Calculated properties

1. MgCd5As4 in Ibca: r2SCAN with spin-orbit coupling VB-edge spin splitting Δ$_v$ from r2SCAN 0.000 meV, linear-in-k spin-splitting parameter of the valence band edge from r²SCAN 0.00 eV Å, relative weight of the Rashba component in the r2SCAN valence-band-edge spin texture 0.00 %, conduction-band-edge spin splitting calculated with r²SCAN 0.000 meV, linear spin-splitting coefficient at the conduction band minimum (r2SCAN) 0.00 eV Å
2. bismuth scandate in R3c: r2SCAN with spin-orbit coupling VB-edge spin splitting Δ$_v$ from r2SCAN 8 meV, conduction-band-edge spin splitting calculated with r²SCAN 241 meV, linear spin-splitting coefficient at the conduction band minimum (r2SCAN) 0.99 eV Å, Rashba contribution to the spin texture at the conduction band edge (r2SCAN) 70 %, fraction of the CBM spin texture along a single axis (r2SCAN) 94 %